According to r²SCAN, a (113)-oriented Ba<sub>3</sub>Sn<sub>2</sub>RuO<sub>9</sub> surface in P4/mmm, no. 123 has a surface energy per unit area of 1.19 J m-2.

At the r²SCAN+rVV10 level, a (111)-oriented thallium tetrachlorozincate surface in Pnma, no. 62 shows a surface energy per unit area of 0.23 J m-2.

According to r²SCAN, the SmNi4Si(041) surface in Cmmm (spin polarisation off) has a surface energy per unit area of 1.89 J m-2.

At the r²SCAN level, a (21-31)-oriented Ta<sub>2</sub>MnCo<sub>3</sub> surface in R-3m, no. 166 shows a surface energy per unit area of 2.91 J m-2.

According to r²SCAN, a (011)-oriented Pb<sub>7</sub>PdTi<sub>16</sub>O<sub>40</sub> surface in Amm2, no. 38 has a surface energy per unit area of 0.54 J m-2.

At the r²SCAN+rVV10 level, a (110)-oriented Cd<sub>2</sub>ZnBeS<sub>4</sub> surface in I-4, no. 82 shows a surface energy per unit area of 0.66 J m-2.

According to r²SCAN, a (10-17)-oriented CaHf<sub>3</sub>O<sub>7</sub> surface in R-3m, no. 166 has a surface energy per unit area of 0.86 J m-2.

At the r²SCAN+rVV10 level, a (113)-oriented Zn<sub>4</sub>Sb<sub>2</sub>Te<sub>3</sub> surface in P-4m2, no. 115 shows a surface energy per unit area of 0.49 J m-2.